Computed values

Sr3Mg2Cu2P4 [P-3m1] | r2SCAN | formation energy per atom -1.0 eV/atom
Y4Rh7Si6 [Im-3m] | r2SCAN | formation energy per atom -1.1 eV/atom
LaV2Ge2 [I4/mmm] | r2SCAN | formation energy per atom -0.6 eV/atom
Rb4UBr7 [C2/m] | r²SCAN+U | formation energy per atom -1.9 eV/atom